Simulation summary

Formula & System & Functional & Result \\
\hline
gas-phase protolysis MoH2Cp2 + CH3OH → MoH(CH3O)Cp2 + H2 & - & ωB97X-D3(BJ) & activation entropy at 298 K and 1 bar relative to the separated reactants on the singlet surface -153.4 J/(mol K); ΔZPE‡ (singlet, relative to separated reactants) -13.2 kJ mol⁻¹ \\
layered hexagonal GaN doped with 4.17 cat% La, held flat & fully relaxed Ga$_{46}$La$_2$N$_{48}$ supercell, one special quasi-random structure & r2SCAN+rVV10 & mean Ga charge state from Bader partitioning, positive for electron loss 1.69 e; mean La charge state from Bader partitioning, positive for electron loss 1.83 e; mean N charge state from Bader partitioning, positive for electron loss -1.70 e \\